Calculations on V_O with 2 added H near the a-Al2O3/a-InGa3Zn2O8 interface (at a depth of 0.3 Å in amorphous InGa3Zn2O8 from interface 1) with HISS (remark: one site in one model; a metastable level in HSE06; the same calculation in HSE06 missed its lab check) yield a trap energy ET − EV for the +1/0 transition, with respect to the a-InGa3Zn2O8 valence band of 1.89 eV.